Calculated properties

[r²SCAN+rVV10] MgAg4Bi2 in C2/m: cell volume per atom = 22.6 Å³/atom
[r2SCAN] Rb2GeF6 in Immm: formation enthalpy = -2.86 eV per atom
[r²SCAN+rVV10] LiTlS2 in P-3m1: magnetization M = 0.00 μ_B/atom
[r2SCAN] VAs (vanadium arsenide) in Cmcm: B_0 = 108 GPa
[r²SCAN+rVV10] Th4AuAs3 (1 0 0) in Pm-3m: surface energy σ = 1.10 J/m^2
[r2SCAN] SrTiSi4N7 in P6_3mc: formation enthalpy = -1.38 eV per atom
[r²SCAN+rVV10] LaNbV2Se5 in P4/nbm: density = 6.32 g/cc, decomposition energy (negative if stable) = 412 meV per atom, crystal binding energy relative to isolated atoms = 4.85 eV per atom, electronic DOS g(E_F) = 0.07 per eV per atom
[HSE06] B6OS6 in P-3m1: calculated band gap = 3.37 eV
[r²SCAN+rVV10] LuMgTiH7 in P21/c (remark: the magnetic order is undecided): maximum atomic magnetic moment μ_max = 0.64 Bohr magnetons, magnetization = 0.00 T, unsigned degree of spin polarisation at E_F = 0.00 %, E(lowest non-FM order) − E(FM) = -35 meV per magnetic atom
[r²SCAN+rVV10] Th2HfZr3Se6S6 in P-1: density = 5.91 g/cc, decomposition energy (negative if stable) = 154 meV per atom, crystal binding energy relative to isolated atoms = 5.70 eV per atom
[r2SCAN] Nd4Ru2O9 in P-4: modulus of rigidity (G) = 59 GPa, Young's modulus = 153 GPa
[r2SCAN] Sr4BiO7 in P2_1 (remark: the magnetic order is undecided): magnetization M = 0.08 μ_B/atom